N on Si's site with added H near the SiO2/Si(001) interface, model 3, d_int = 7.3 Å (in Si, from interface #1)
functional: TASK
remark: one site in one model; shallow levels aren't counted; the passivant doesn't stay bonded at the defect
stable charge q for EV ≤ EF ≤ EC of Si: 0.00 e